We ran G0W0@r2SCAN, before the exciton on elpasolite Rb₂NaYF₆ and found that its computed G₀W₀ quasiparticle gap (excitonic effects neglected) is 11.16 eV.

When BaSiTeO₆ in P312, #149 is calculated with r2SCAN+rVV10, harmonic, the lowest Γ-point optical phonon frequency (r2SCAN, negative if imaginary) is 98 cm⁻¹, the largest vibrational wavenumber at the Brillouin-zone centre (r2SCAN, LO shift omitted) is 751 cm⁻¹, the lowest wavenumber of the cell-doubling phonons calculated with r2SCAN (negative if imaginary) is 58 cm⁻¹, the wavenumber of the largest imaginary mode at the r²SCAN level (written as negative, 0 if absent) is 0 cm⁻¹, the maximum phonon frequency (r2SCAN) is 820 cm⁻¹ and the mode-averaged phonon frequency ω_avg from the r2SCAN meta-GGA is 428 cm⁻¹.

We ran r²SCAN on the potassium cadmium zinc fluoride K₂CdZnF₆ in P4/mmm, #123 and found that its E_form is -2.75 eV/atom.

We ran r²SCAN on the titanium aluminum antimonide Ti₅AlSb₂ in I4/mcm, #140 and found that its energy release (−ΔE) on reactive uptake of H₂ is 1.10 eV per molecule and its first-step gravimetric H₂ capacity is 0.40 %.